{"formula": "rock-salt AgBr", "sg": "#225", "experiment": "density 6473 kg/m³, or 6.473 g/cm³ (cubic, 293 K)", "xc": "vdW-DF-cx", "density ρ [g/cm³]": 6.71, "energy relative to the most stable decomposition products [meV per atom]": -22}
{"formula": "scheelite SrWO4", "sg": "#88", "experiment": "density 6.354 g/cm³ (scheelite)", "xc": "r2SCAN meta-GGA", "density ρ [g/cm³]": 6.33, "energy relative to the most stable decomposition products [meV per atom]": -122, "atomisation energy per atom [eV atom⁻¹]": 6.41}
{"formula": "delafossite AgRhO2", "xc": "r2SCAN meta-GGA", "density ρ [g/cm³]": 7.91, "energy relative to the most stable decomposition products [meV per atom]": -1, "atomisation energy per atom [eV atom⁻¹]": 4.22}
{"formula": "PbYBiSe4", "sg": "#10", "xc": "r2SCAN meta-GGA", "density ρ [g/cm³]": 6.37, "energy relative to the most stable decomposition products [meV per atom]": 36, "atomisation energy per atom [eV atom⁻¹]": 3.86}
{"formula": "ThNiH4", "sg": "#216", "xc": "r2SCAN meta-GGA", "density ρ [g/cm³]": 8.34, "atomisation energy per atom [eV atom⁻¹]": 3.77}
{"formula": "Th2TcAl3", "sg": "R-3m", "xc": "r2SCAN meta-GGA", "density ρ [g/cm³]": 8.72, "energy relative to the most stable decomposition products [meV per atom]": 47, "atomisation energy per atom [eV atom⁻¹]": 5.26, "Fermi-level density of states [per eV per atom]": 0.58}
{"formula": "B3 CaO", "experiment": "CaO (Fm-3m): density 3.4 g/cm³ (298 K), cohesive energy 1062.5 kJ/mol (298.15 K, enthalpy of atomisation at 298 K)", "xc": "r2SCAN+rVV10", "density ρ [g/cm³]": 2.65, "atomisation energy per atom [eV atom⁻¹]": 5.53}
{"formula": "Zr4RhAs", "sg": "I422", "xc": "r2SCAN+rVV10", "density ρ [g/cm³]": 7.69, "atomisation energy per atom [eV atom⁻¹]": 6.27, "Fermi-level density of states [per eV per atom]": 0.723}
{"formula": "CsRbAu", "sg": "#63", "xc": "r2SCAN meta-GGA", "density ρ [g/cm³]": 4.23, "energy relative to the most stable decomposition products [meV per atom]": 26, "atomisation energy per atom [eV atom⁻¹]": 1.84, "Fermi-level density of states [per eV per atom]": 0.53}
{"formula": "Ca2BrF2", "sg": "#99", "xc": "optB86b-vdW", "density ρ [g/cm³]": 3.22, "energy relative to the most stable decomposition products [meV per atom]": 43, "Fermi-level density of states [per eV per atom]": 0.13}
{"formula": "GdCo2B6", "sg": "Immm", "xc": "r2SCAN meta-GGA", "density ρ [g/cm³]": 7.10, "atomisation energy per atom [eV atom⁻¹]": 6.07, "Fermi-level density of states [per eV per atom]": 0.283}
{"formula": "Ba2BiSb2", "sg": "#71", "xc": "r2SCAN+rVV10", "density ρ [g/cm³]": 6.60, "energy relative to the most stable decomposition products [meV per atom]": -4, "atomisation energy per atom [eV atom⁻¹]": 3.54, "Fermi-level density of states [per eV per atom]": 0.43}
{"formula": "CsRbSnClF3", "sg": "Pnma", "xc": "r2SCAN+rVV10", "density ρ [g/cm³]": 4.03, "energy relative to the most stable decomposition products [meV per atom]": 54, "atomisation energy per atom [eV atom⁻¹]": 3.87}
{"formula": "LaMgPd2", "sg": "#225", "xc": "r2SCAN+rVV10", "density ρ [g/cm³]": 7.49, "energy relative to the most stable decomposition products [meV per atom]": 129, "atomisation energy per atom [eV atom⁻¹]": 4.36, "Fermi-level density of states [per eV per atom]": 0.53}
{"formula": "ReB2-type RuB2", "sg": "P63/mmc", "experiment": "RuB2 (Pmmn): density 7.567 g/cm³ (X-ray)", "xc": "r2SCAN meta-GGA", "density ρ [g/cm³]": 7.63, "energy relative to the most stable decomposition products [meV per atom]": 16, "Fermi-level density of states [per eV per atom]": 0.38}
{"formula": "Ca2C2NCl", "sg": "#11", "xc": "r2SCAN meta-GGA", "density ρ [g/cm³]": 2.55, "atomisation energy per atom [eV atom⁻¹]": 5.38}
{"formula": "KAu2", "sg": "#191", "xc": "r2SCAN meta-GGA", "density ρ [g/cm³]": 8.60, "atomisation energy per atom [eV atom⁻¹]": 2.81, "Fermi-level density of states [per eV per atom]": 0.20}
{"formula": "MoO2F2", "sg": "R3m", "experiment": "MoO2F2 (phase not stated): density 3.5 g/cm³", "xc": "r2SCAN meta-GGA", "density ρ [g/cm³]": 3.37, "atomisation energy per atom [eV atom⁻¹]": 5.01}
{"formula": "AlB2-type ZrB2", "experiment": "density 6.1 g/cm³ (hexagonal, hP3), cohesive energy 484.15 kcal/mol, or 6.9983 eV per atom (derived from the formation enthalpy)", "xc": "r2SCAN meta-GGA", "density ρ [g/cm³]": 6.07, "energy relative to the most stable decomposition products [meV per atom]": -279, "atomisation energy per atom [eV atom⁻¹]": 7.09, "Fermi-level density of states [per eV per atom]": 0.09}
{"formula": "L12 MgAl3", "xc": "r2SCAN meta-GGA", "density ρ [g/cm³]": 2.53, "energy relative to the most stable decomposition products [meV per atom]": 18, "atomisation energy per atom [eV atom⁻¹]": 3.11, "Fermi-level density of states [per eV per atom]": 0.33}
{"formula": "double perovskite Ba2SmTaO6", "sg": "#87", "xc": "r2SCAN meta-GGA", "density ρ [g/cm³]": 7.48, "energy relative to the most stable decomposition products [meV per atom]": -61}
{"formula": "ScOs", "sg": "#221", "xc": "r2SCAN meta-GGA", "density ρ [g/cm³]": 11.86, "atomisation energy per atom [eV atom⁻¹]": 6.42, "Fermi-level density of states [per eV per atom]": 1.133}
{"formula": "RhAsTe", "sg": "#198", "experiment": "RhAsTe (pyrite-type derivative): density 8.66 g/cm³ (298 K, X-ray density)", "xc": "r2SCAN+rVV10", "density ρ [g/cm³]": 8.59, "energy relative to the most stable decomposition products [meV per atom]": -44, "atomisation energy per atom [eV atom⁻¹]": 4.37}
{"formula": "TiMoB4", "sg": "#71", "xc": "r2SCAN meta-GGA", "density ρ [g/cm³]": 6.04, "energy relative to the most stable decomposition products [meV per atom]": 42, "atomisation energy per atom [eV atom⁻¹]": 6.57, "Fermi-level density of states [per eV per atom]": 0.30}
{"formula": "NaPdAg6", "sg": "#225", "xc": "r2SCAN meta-GGA", "density ρ [g/cm³]": 9.30, "Fermi-level density of states [per eV per atom]": 0.265}
{"formula": "KH2PO4", "sg": "#43", "experiment": "KH2PO4 (tetragonal, I-42d): density 2.339 g/cm³ (single crystal)", "xc": "r2SCAN meta-GGA", "density ρ [g/cm³]": 2.34, "energy relative to the most stable decomposition products [meV per atom]": -23, "atomisation energy per atom [eV atom⁻¹]": 4.48}
{"formula": "LaScS2", "sg": "#166", "xc": "r2SCAN meta-GGA", "density ρ [g/cm³]": 4.81, "energy relative to the most stable decomposition products [meV per atom]": 42, "Fermi-level density of states [per eV per atom]": 0.45}
{"formula": "DyTl4", "sg": "#65", "xc": "r2SCAN meta-GGA", "density ρ [g/cm³]": 12.02, "Fermi-level density of states [per eV per atom]": 0.495}
{"formula": "NaICl4", "sg": "#127", "xc": "r2SCAN meta-GGA", "density ρ [g/cm³]": 2.79, "energy relative to the most stable decomposition products [meV per atom]": 32, "atomisation energy per atom [eV atom⁻¹]": 2.11}
{"formula": "YOTeI", "sg": "#129", "xc": "r2SCAN+rVV10", "density ρ [g/cm³]": 5.60, "energy relative to the most stable decomposition products [meV per atom]": 38, "atomisation energy per atom [eV atom⁻¹]": 5.03, "Fermi-level density of states [per eV per atom]": 0.08}
{"formula": "NaNbO3", "sg": "#227", "experiment": "NaNbO3 (Pbcm): density 4.57 g/cm³ (theoretical (X-ray) density)", "xc": "r2SCAN meta-GGA", "density ρ [g/cm³]": 3.86, "atomisation energy per atom [eV atom⁻¹]": 5.83}
{"formula": "V4Mo2ZnSn", "sg": "Pmmm", "xc": "r2SCAN meta-GGA", "density ρ [g/cm³]": 8.02, "atomisation energy per atom [eV atom⁻¹]": 4.33, "Fermi-level density of states [per eV per atom]": 0.918}